First-principles data

Formula, Space group, Case, Functional, Remark, Result, observed
tetragonal CaBe2Ge2, P4/nmm, "(100) surface, 7.9 Å thin film", rSCAN, -, theoretical energy band gap 0.00 eV, -
tetragonal PdAu2, I4/mmm, "(001) surface, 11.8 Å thin film", LDA, -, specific surface energy 1.47 J/m², -
tetragonal Al3Sn, I4/mmm, -, WC, -, density of electronic states g(E) within roughly 0.4 eV on either side of the Fermi level 0.474 states/eV per atom, -
C40 NbSi2, P6222, "(0001) surface, 4.4 Å thin film", RPBE, doubtful: it includes the strain energy of another functional's geometry, specific surface energy 1.96 J/m², -
tetragonal LaSbTe, P4/nmm, "(100) surface, 4.4 Å thin film", PBE, -, avg. NN distance rNN 3.069 Å; film thickness measured between the outermost atomic centers 3.778 Å; shortest interatomic contact 2.971 Å, -
pyrite-type PdSe2, -, "(100) surface, 6.3 Å thin film", r2SCAN, -, E_vac − E_CBM 5.21 eV, "PdSe2 (Pbca): electron affinity = 4.35 eV (nanostructure, 10.5 nm thick nanosheet)"
Si2GeO6, C222, -, SevenNet-l3i5 (machine-learned potential), doubtful: the cell and its end members may not have kept one structure, excess enthalpy over a mechanical mixture of P6422 SiO2 and P6422 GeO2 4.504 meV atom⁻¹, -
monoclinic In3AlSb4, Cm, -, PBE, -, ΔHf -0.13 eV/atom, -